Calculated properties

HfSeTe in P-6m2, Ta substituting for Hf (next to 6 Se), 1 in 8
functional: rev-vdW-DF2
lattice parameter a: 3.714 angstrom
c lattice constant: 13.49 angstrom
avg. dopant–NN distance (6 neighbors): 2.647 angstrom
change in average atomic volume: -1.678 %

In4Ga2AsP5 in #8
functional: GGA-PBEsol
remark: doubtful: it relaxed to a cell whose proportions differ from the given one's by over 8%
formation energy from the elements: -0.25 eV/atom